At the RPBE on rescaled r²SCAN geometries level, a free-standing 2.35 nm thick (112) film of Al3Hf (I4/mmm) (D022 structure, 10 atomic layers, 300 K, current along [11-1]) (remark: not checked against measurements) shows a ballistic conductance per unit width of 10.3 G₀/nm, a G_ballistic/A of 0.335 ×10¹⁵ S/m², a (G_bal/A)/(G_bal/A)_bulk of 0.708 and a σ/σ_bulk in the constant relaxation time approximation with τ = τ_bulk of 0.430.